{"formula": "ordered Cd0.25Hg0.75S0.75Te0.25", "sg": "Pmn2_1", "xc": "PET-OMat-S (machine-learned potential)", "transverse acoustic velocity vT in polycrystalline form [km/s]": 1.479, "elastic-constant Debye temperature TD [K]": 161.1}
{"formula": "Ca2La4Sn2CN", "sg": "I4/mmm", "xc": "HSE06", "transverse acoustic velocity vT in polycrystalline form [km/s]": 2.969, "elastic-constant Debye temperature TD [K]": 327.5}
{"formula": "ordered FrK2I2Br0.5Cl0.5", "sg": "Cm", "xc": "PBEsol", "transverse acoustic velocity vT in polycrystalline form [km/s]": 1.226, "elastic-constant Debye temperature TD [K]": 115.2}
{"formula": "Ti2GaB3", "sg": "Imm2", "xc": "PBEsol", "transverse acoustic velocity vT in polycrystalline form [km/s]": 5.394, "elastic-constant Debye temperature TD [K]": 816.7}
{"formula": "PdPt7In4", "sg": "P-1", "xc": "SevenNet-0 (machine-learned potential)", "transverse acoustic velocity vT in polycrystalline form [km/s]": 1.416, "elastic-constant Debye temperature TD [K]": 185.1}
{"formula": "CuAg2C3N3SeS2", "sg": "Cm", "xc": "SevenNet-0 (machine-learned potential)", "transverse acoustic velocity vT in polycrystalline form [km/s]": 1.101, "elastic-constant Debye temperature TD [K]": 132.5}
{"formula": "Pd3Ag2AuO6", "sg": "P2/m", "xc": "MACE-MPA-0 (machine-learned potential)", "transverse acoustic velocity vT in polycrystalline form [km/s]": 1.933, "elastic-constant Debye temperature TD [K]": 269.7}
{"formula": "ordered CsNaCdTe1.5Se0.5", "sg": "C2", "xc": "PBEsol", "transverse acoustic velocity vT in polycrystalline form [km/s]": 1.410, "elastic-constant Debye temperature TD [K]": 144.6}
{"formula": "ordered La2YSn0.5Si0.5C", "sg": "I4/mmm", "xc": "PBEsol", "transverse acoustic velocity vT in polycrystalline form [km/s]": 2.811, "elastic-constant Debye temperature TD [K]": 316.2}
{"formula": "Sr6AlFeO2", "sg": "Fm-3m", "xc": "PBEsol", "transverse acoustic velocity vT in polycrystalline form [km/s]": 2.474, "elastic-constant Debye temperature TD [K]": 275.2}
{"formula": "LaY3P4", "sg": "Pm-3m", "xc": "r2SCAN", "transverse acoustic velocity vT in polycrystalline form [km/s]": 3.595, "elastic-constant Debye temperature TD [K]": 409.2}
{"formula": "InAl2As2Sb", "sg": "P3m1", "xc": "PBEsol+D3(BJ)", "transverse acoustic velocity vT in polycrystalline form [km/s]": 2.556, "elastic-constant Debye temperature TD [K]": 287.5}